[rev-vdW-DF2] CH3CH(CH3)OH(a) → CH3C(CH3)OH(a) + H(a) on Ru(0001) precovered with 2.9 trimethylenemethane/nm², 1.02 nm² cell, tmm: trimethylenemethane: stretched C-H bond length in the TS geometry (bond breaking) = 1.58 Å, magnitude of the TS imaginary frequency with the slab atoms held fixed = 944 cm^-1, net QTAIM charge on the adsorbate in the transition state = -0.14 e, ΔE_ZPE‡ for the forward reaction = -0.16 eV
[rev-vdW-DF2] the reaction Ir(acac)3* → Ir(CH3C(O)CC(CH3)O)(acac)2* + H* on Ir(211) precovered with 4.4 Al per nm², 1.82 nm² cell, acac: acetylacetonate: stretched C-H bond length in the TS geometry (bond breaking) = 1.46 Å, magnitude of the TS imaginary frequency with the slab atoms held fixed = 632 cm^-1, net QTAIM charge on the adsorbate in the transition state = -1.48 e, ΔE_ZPE‡ for the forward reaction = -0.17 eV
[rev-vdW-DF2] reaction Rh(MeCp)(chd)* → Rh(cyclo[CH2CHCHCHCHCH])(MeCp)* + H* on Rh(111) precovered with 10.2 H per nm², 1.57 nm² cell, chd: 1,3-cyclohexadiene: stretched C-H bond length in the TS geometry (bond breaking) = 1.52 Å, magnitude of the TS imaginary frequency with the slab atoms held fixed = 876 cm^-1, net QTAIM charge on the adsorbate in the transition state = 0.21 e, ΔE_ZPE‡ for the forward reaction = -0.15 eV
[rev-vdW-DF2] the reaction Ni(CH2CHCH2)(Cp)* → Ni(CH2CHCH)(Cp)* + H* on Ni/Si-terminated NiSi(111) precovered with 2.6 N(CH3)2 per nm², 1.16 nm² cell (remark: the layer rearranges into a higher form than its reference, and a lower one may exist; the barrier may be too low, as DFT didn't follow the whole path): stretched C-H bond length in the TS geometry (bond breaking) = 1.61 Å, magnitude of the TS imaginary frequency with the slab atoms held fixed = 701 cm^-1, net QTAIM charge on the adsorbate in the transition state = -1.00 e, ΔE_ZPE‡ for the forward reaction = -0.17 eV